single Zn adatom at a triangular-microfacet step edge (B step) on the (111) face of Ir by r²SCAN+rVV10 (remark: the program warned about an electronic state) => distance to the nearest Ir atom (at the step's foot) 2.53 Å, Bader charge (at the step's foot) 0.47 e, magnitude of its Hirshfeld spin moment (at the step's foot) 0.00 μB